MnCaPH (No. 129)
functional: r²SCAN+rVV10
maximum local magnetic moment: 3.54 μ_B
magnetisation μ_0M: 0.00 T
energy gain of the FM state over the most stable alternative spin configuration: -447 meV per magnetic atom

MnOsAs (P-62m)
functional: r2SCAN
magnetic moment per atom: 1.3 Bohr magnetons per atom

Pt3RhHf3 (No. 148)
functional: r2SCAN
crystal density: 16.60 g cm⁻³
energy above the convex hull of competing phases: 24 meV atom⁻¹
cohesive energy E_c: 7.06 eV per atom
Fermi-level density of states: 0.57 per eV per atom

MoTlO4 (No. 164), non-spin-polarized
functional: r2SCAN
calculated energy gap: 3.3 eV

TlKH2S2 (No. 87)
functional: HSE06
calculated energy gap: 2.7 eV

Fe2YH6 (No. 129)
functional: r2SCAN
magnetic moment per atom: 0.0 Bohr magnetons per atom

Ba3CdHf4O12 (I4/mmm)
functional: HSE06
average volume per atom: 14 Å³/atom

LuLa2Ge2 (No. 127)
functional: r2SCAN
crystal density: 7.35 g cm⁻³
energy above the convex hull of competing phases: 40 meV atom⁻¹
cohesive energy E_c: 4.86 eV per atom
Fermi-level density of states: 0.72 per eV per atom

Rb2LiAlF6 (Fm-3m)
functional: r²SCAN0
calculated energy gap: 11.5 eV

RuLiF4 (No. 65)
functional: a learned potential, on a structure that the potential relaxed and DFT didn't
MLIP-relaxed volume (no DFT relaxation): 11.02 Å³/atom
MLIP formation energy (MLIP-relaxed structure, no DFT relaxation): -2.195 eV per atom
ΔE_MLIP vs. competing phases (MLIP-relaxed, not DFT-relaxed): 12 meV atom⁻¹

sodium tetrachloroberyllate (No. 70)
functional: r2SCAN
magnetic moment per atom: 0.0 Bohr magnetons per atom

CuSr3O2F4 (No. 123)
functional: r2SCAN
calculated smallest direct band-gap energy E_g,dir: 1.08 eV

TcTl3O5 (No. 148)
functional: r2SCAN
magnetic moment per atom: 0.0 Bohr magnetons per atom

lutetium stannate (No. 227)
functional: r²SCANh
magnetic moment per atom: 0.0 Bohr magnetons per atom

RuScMg2O6 (No. 1)
functional: r2SCAN
energy above the convex hull of competing phases: 17 meV atom⁻¹
cohesive energy E_c: 5.61 eV per atom

Cs3BP2 (No. 15)
functional: r2SCAN
formation energy per atom: -0.5 eV per atom